Calculated properties

* BeTe [P63mc, no. 186]: r²SCAN+rVV10 ΔEf -0.46 eV per atom
* Nb12PtGe3 [Fm-3]: r2SCAN ΔEf -0.37 eV per atom
* MgBeO2 [I-42d, no. 122]: HSE06 ΔEf -2.69 eV per atom
* Sr11Bi4Sb6 [I4/mmm, no. 139]: r²SCAN+rVV10 ΔEf -1.12 eV per atom
* HfTaHgC [R3m]: PBEsol ΔEf -0.56 eV per atom
* Sb6Te13 [R-3m, no. 166]: rev-vdW-DF2 ΔEf -0.06 eV per atom
* Sc3Ni2Os4 [C2/m, no. 12]: r2SCAN ΔEf -0.44 eV per atom
* VSiF8 [Pmna, no. 53]: r²SCAN+U+rVV10 ΔEf -3.09 eV per atom
* Sm3AgSiSe3S4 [P63]: r2SCAN ΔEf -1.68 eV per atom
* Mg15Ti2O14NF4 [Pm, no. 6]: r2SCAN ΔEf -3.03 eV per atom
* LiSr6Al6SbO18 [R-3, no. 148]: r2SCAN ΔEf -3.04 eV per atom
* CaV2O4 [I41/a]: r²SCAN+U ΔEf -2.74 eV per atom
* Sc5S4Cl2 [P-3m1]: r2SCAN ΔEf -2.15 eV per atom
* Ba3Al2Ge4 [P31m]: r2SCAN ΔEf -0.56 eV per atom
* K8LiTe [P4/nmm, no. 129]: r2SCAN ΔEf -0.37 eV per atom
* In3Mo4Se8 [R-3m]: r2SCAN ΔEf -0.55 eV per atom